Compound; Space group; System; Functional; Remark; Result
reaction Rh(EtCp)(cod)* → Rh(cod)* + (EtCp)* on Rh(211) precovered with 7.9 NH per nm²; -; 1.78 nm² cell, cod: 1,5-cyclooctadiene; harmonic transition-state theory on optB88-vdW//rev-vdW-DF2; "the same calculation in rev-vdW-DF2 missed its lab check on clean surfaces' barriers; only an estimate, as no saddle converged; may be too fast, as any rise to the separated fragments isn't counted"; "log10 of the forward rate constant in s⁻¹ (200 °C) 1.1; log10 of the forward rate constant in s⁻¹ (300 °C) 3.0; log10 of the forward rate constant in s⁻¹ (400 °C) 4.4"
h-boron nitride; P6₃/mmc, no. 194; nearest-neighbor Si_{B}–Vac_{B} pair, at the measured lattice, charge -1, spin 1/2, about C1 symmetry, nucleus: N with 2 B at 1.42 to 1.58 Å and 1 Si at 1.64 Å, part of the defect, 2.81 Å from the atom with the most spin; HSE06; -; "isotropic ¹⁴N hyperfine coupling a -0.60 MHz; axial ¹⁴N hyperfine coupling b (A∥ = a + 2b) 0.49 MHz; quadrupole coupling eQVzz/h of ¹⁴N -2.48 MHz; field-gradient asymmetry η 0.40; net spin on the atom (in its Voronoi cell) 0.004 electrons; net p spin on the atom (in its PAW sphere) 0.003 electrons"
CHCHCHCHCH(a) → CHCHCHCHC(a) + H(a) on RuAl(110)-Al/Ru; -; -; harmonic transition-state theory on rev-vdW-DF2; this method missed its lab check on barriers; "log10 of the forward rate constant in s⁻¹ (200 °C) 13.0; log10 of the forward rate constant in s⁻¹ (300 °C) 13.1; log10 of the forward rate constant in s⁻¹ (400 °C) 13.1; log10 of the backward rate constant in s⁻¹ (300 °C, per site at unit coverages) 6.7"
CH₃CH(CH₃)OH* → CH₃CH(CH₂)OH* + H*, Ir(111), 2.5 Me-amd nm⁻² precoverage; -; 1.61 nm² cell, Me-amd: N,N'-dimethylacetamidinate; rev-vdW-DF2; "this method missed its lab check on clean surfaces' barriers; it binds differently on the clean surface; the clean surface's cell may differ in width"; energy of the transition state less that on the clean surface, both relative to the gas 0.46 eV